Computed values

1. In₃P₂Sb (#119): GGA-PBEsol formation energy -0.1 eV per atom
2. Al₂CuAg (#187): PET-OMAD-S (machine-learned potential) formation energy -0.1 eV per atom
3. VZrTi2N2 (Amm2): GGA-PBE (remark: doubtful: it includes the strain energy of another functional's geometry) formation energy -1.3 eV per atom
4. NbTa₂TiGe₄ (#119): LDA (remark: doubtful: it includes the strain energy of another functional's geometry) formation energy -0.2 eV per atom
5. Ni2AgGe (Fm-3m): GGA-PBEsol formation energy 0.0 eV per atom
6. Mo₂WNb (#225): GGA-PBE formation energy -0.1 eV per atom
7. ordered AlAs₀.₅Sb₀.₅ (#115): GGA-PBE formation energy -0.3 eV per atom
8. TiTaGe2 (Pmmm): GGA-PBEsol formation energy -0.3 eV per atom
9. NbW₃ (#221): PET-OMat-S (machine-learned potential) formation energy 0.5 eV per atom
10. AlTa (#123): GGA-PBEsol formation energy -0.2 eV per atom [measured: AlTa (phase not stated): formation enthalpy = -19.2 kcal/mol (298 K)]
11. rock-salt InN (#225): GGA-PBEsol formation energy 0.2 eV per atom [measured: InN (wurtzite, P63mc): formation enthalpy = -4.6 kcal/mol (298 K)]
12. chalcopyrite GaP₀.₅As₀.₅: PET-OMAD-S (machine-learned potential) formation energy -0.4 eV per atom
13. Mo₃RuN₄ (#187): GGA-PBEsol formation energy -0.2 eV per atom
14. IrCu (#123): optB86b-vdW formation energy 0.3 eV per atom
15. Li8SeS3 (Pm-3m): r²SCAN formation energy -1.5 eV per atom
16. TiMo2 (I4/mmm): GGA-PBE formation energy -0.2 eV per atom